First-principles data

r2SCAN run on Cu4Ge (121) (No. 87), top layer Cu4Ge, then Cu4Ge finished: surface formation energy = 1.2 J/m2
r²SCAN with HSE06 band edges run on xenotime yttrium orthophosphate (No. 141), F_O, at the allowed chemical potentials that minimize its formation energy finished: defect formation energy at mid-gap = 1.44 eV
r2SCAN run on pseudobrookite-type Ga2TiO5 (100), top layer Ga2TiO5, then Ga2TiO5 finished: outward relaxation of surface Ga atoms relative to the slab center = -0.07 angstrom, outward relaxation of surface Ti atoms relative to the slab center = -0.09 angstrom
r²SCAN+rVV10 run on Cs3AlTe3 (100) (No. 14), top layer Cs, then CsTe finished: surface formation energy = 0.2 J/m2
r²SCAN with HSE06 band edges run on alpha-AgSbS2 (C2/c), N on S's site, site 8f at 0.14 0.15 0.7, in the growth that favours it most finished: defect formation energy at the valence band maximum (q = +2) = 3.08 eV
r²SCAN+U run on Ta2V0.75Mg0.25O6 (P42/mnm), random alloy finished: mixing energy per atom (ΔE_mix) = 0.2 meV atom⁻¹, ΔH_mix/[x(1 − x)] = 0.008 eV per shared site, mass density = 8.02 g/cc, departure of the cell volume from Vegard's law (positive if larger) = 0.0 %
r²SCAN+rVV10 run on Zn(N3)2 (P21/c), (011) surface, ending in N (out of 3 N) over N, N, 2 N (out of 3 N) and N finished: surface formation energy = 0.2 J/m2
HSE06 run on beta-aluminium titanate (No. 63), Ga_Ti (remark: further charges may be stable) finished: (−1/+1) CTL above the VBM = 1.16 eV, (−1/+1) CTL below the CBM = 3.59 eV
r²SCAN+rVV10 with HSE06 band edges run on SrLaAgSe2S (No. 63), V_S (remark: further charges may be stable) finished: PL FWHM (300 K, electron capture, initial charge +2) = 0.38 eV
r2SCAN run on zircon (ZrSiO4), Y_Zr–H_i center finished: binding energy (positive if bound) for (Y_Zr–H_i)[0] formed from Y_Zr[−1] + H_i[+1] = 0.46 eV, binding energy (positive if bound) for (Y_Zr–H_i)[−2] formed from Y_Zr[−1] + H_i[−1] = -0.22 eV
r²SCAN+rVV10 run on Rb5GeP3 (001) (No. 62), top layer Rb, then P finished: outward relaxation of surface Rb atoms relative to the slab center = 0.34 angstrom
r²SCAN with HSE06 band edges run on diamond cubic Si (Fd-3m), interstitial K finished: (0/+1) CTL above the VBM = 1.12 eV, (0/+1) CTL below the CBM = 0.03 eV [expt.: Si (Fd-3m): defect level below the conduction band = 0.04 eV (for K, donor, interstitial, ion-implanted, annealed 720 C), defect level below the conduction band = 0.073 eV (for K, donor, interstitial, ion-implanted, annealed 620 C)]
r²SCAN+U run on inverse trirutile Cr2WO6 (110) (No. 136), top layer O (out of 3 O), then 2 O (out of 3 O) and Cr4W2O6 finished: outward relaxation of surface O atoms relative to the slab center = 0.03 angstrom
r²SCAN with HSE06 band edges run on zircon-type scandium orthophosphate, Cl_O, at the allowed chemical potentials that minimize its formation energy finished: defect formation energy at the valence band maximum (q = +1) = -0.47 eV, defect formation energy at the valence band maximum (q = 0) = 4.49 eV, defect formation energy at the valence band maximum (q = -1) = 8.33 eV
r2SCAN run on ZnGaAsS (R3m), (11-20) surface, ending in ZnGaAsS over ZnGaAsS finished: outward relaxation of surface As atoms relative to the slab center = 0.35 angstrom, outward relaxation of surface Ga atoms relative to the slab center = -0.41 angstrom, outward relaxation of surface S atoms relative to the slab center = -0.06 angstrom, outward relaxation of surface Zn atoms relative to the slab center = -0.51 angstrom
r2SCAN run on SrMg2P2 (P-3m1), (0001) surface, ending in Mg over P finished: tensile surface stress τ averaged over in-plane directions = 1.0 N/m
r2SCAN run on BaTiSi3O9 (0001) (No. 188), top layer a half-occupied layer of BaTi, then 3 O, from the bulk band edges finished: E_vac − E_VBM = 4.0 eV
r²SCAN with HSE06 band edges run on Cs3LiTi7O16 (No. 1), Nb_Ti, crystallographic site 1a located at 0.28, 0.4, 0.37 finished: photoluminescence linewidth at 300 K for recombination of a valence-band hole with the defect in charge state 0 = 0.66 eV
HSE06 run on bixbyite indium sesquioxide (No. 206), V_In (remark: the host may rearrange around v_In(+1)) finished: total magnetization for charge state q = +1 = 2 μB
r2SCAN run on periclase (magnesia), Na_Mg–Ti_Mg center finished: lowest energy found relative to the nearest-neighbour configuration for defects 4.21 Å apart in charge state +1 = 0.04 eV
r²SCAN with HSE06 band edges run on TbBi2O4Br (P4/mmm), Se on Br's site (remark: further charges may be stable) finished: PL FWHM (300 K, electron capture, initial charge 0) = 0.37 eV
HSE06 run on molybdenite (molybdenum(IV) sulfide) (No. 194), O_S–P_S center finished: binding energy (positive if bound) for p-type limit, EF = Ev = 0.11 eV, binding energy (positive if bound) for EF = Ev + Eg/2 = -0.02 eV, binding energy (positive if bound) for n-type limit, EF = Ec = -0.02 eV, binding energy (positive if bound) for neutral pair from neutral constituents = 0.11 eV
r²SCAN with HSE06 band edges run on CdO (Fm-3m), F on O's site (remark: Its formation energy is below zero at every Fermi level, so either the crystal takes up this defect in bulk, or a competing phase that would limit it isn't listed) finished: (0/+1) CTL above the VBM = 0.89 eV, (0/+1) CTL below the CBM = 0.01 eV
r²SCAN+U run on MnSnGeO6 (110) (No. 102), top layer 2 O, then O finished: calculated surface band gap = 0.40 eV
r2SCAN run on rubidium chlorochromate (RbCrO3Cl) (No. 14), (100) face, top layer Cl, then CrO finished: calculated surface band gap = 3.13 eV
r2SCAN run on Ca2Ni3 (Cmce), (001) surface, ending in half a plane of Ni over Ca finished: tensile surface stress τ averaged over in-plane directions = 1.8 N/m
r2SCAN run on Ca7Ni4Sn13 (P4/m), (100) surface, ending in half a plane of Ca over Sn finished: work function = 3.2 eV
r²SCAN with HSE06 band edges run on YScO2(O2) (No. 8), V_Sc, in equilibrium with the host's decomposition products (remark: further charges may be stable) finished: defect formation energy at mid-gap = -0.08 eV
r2SCAN run on BaCoN3 (010) (No. 12), top layer BaCoN3, then BaCoN3 finished: energy of filled surface states above the top of the valence band = 0.15 eV, tensile surface stress τ averaged over in-plane directions = -0.2 N/m
HSE06 run on SrCrF4 (101) (No. 140), top layer F, then Cr, from the bulk band edges finished: conduction band minimum below the vacuum level = 1.7 eV
r²SCAN with HSE06 band edges run on zircon-type bismuth orthovanadate, Mo_V (remark: further charges may be stable) finished: (0/+1) CTL above the VBM = 3.06 eV, (0/+1) CTL below the CBM = 0.68 eV
r2SCAN run on Ag6BiF12 (No. 2) finished: Ag–F nearest-neighbor distance = 2.08 angstrom, Bi–F nearest-neighbor distance = 2.19 angstrom